Calculated properties

| compound | case | method | remark | NQCC C_Q for ¹⁷O [MHz] |
|---|---|---|---|---|
| InGaZnO4 (amorphous, quench rate = 270 K/ps) | O atom (bonded to 3 In and 1 Zn at 1.97 to 2.21 Å), defect-free, quenched sample 7 | LAK on r2SCAN geometries | such values missed their lab check; a learned potential made the glass | 1.92 |